Computed values

| Compound | Space group | Case | Functional | Remark | Surface energy [J/m2] | lab value |
|---|---|---|---|---|---|---|
| (30-1)-oriented Li3MgNiO2F3 surface | P2/m | - | r²SCAN | - | 0.69 | - |
| (11-20)-oriented Cu2AgSi3P3S3 surface | P31m | - | r²SCAN | - | 0.71 | - |
| (100)-oriented Cs4SiTe4 surface | P-43n | - | r²SCAN+rVV10 | - | 0.24 | - |
| NaGa3N3H | P3m1 | (0001) surface | r²SCAN | may be polar | 1.08 | - |
| (102)-oriented InSnS2 surface | P4/mmm | - | r²SCAN+rVV10 | - | 0.22 | - |
| (2-1-12)-oriented Bi2PTe3Br3 surface | P31m | - | r²SCAN+rVV10 | - | 0.38 | - |
| (100)-oriented ScPtAs surface | F-43m | - | r²SCAN | - | 1.33 | - |
| Li2Ge2O5 | Imm2 | (010) surface | r²SCAN | - | 0.58 | - |
| SiO2 | P212121 | (012) surface | r²SCAN | - | 2.24 | SiO2 (phase not stated): mean surface energy = 0.287 J/m² (surface free energy in vacuo) |
| (10-12)-oriented hexagonal Ti5Si3 surface | - | - | r²SCAN | - | 2.14 | - |
| (111)-oriented MgAgAs-type ScAuSn surface | - | - | r²SCAN | may be polar | 1.35 | - |
| (100)-oriented Li8Al16Nb5V3N32 surface | P1 | - | r²SCAN | may be polar | 1.92 | - |
| (023)-oriented Hf2TiPt3Zn3 surface | Cmcm | - | PBEsol | - | 1.93 | - |
| ThBeSi | P63/mmc | (11-24) surface | r²SCAN | - | 1.77 | - |
| (112)-oriented CaV2O6 surface | I4mm | - | r²SCAN | - | 0.21 | - |
| CuAlGeSiAs4 | I-4 | (116) surface | r²SCAN | - | 0.86 | - |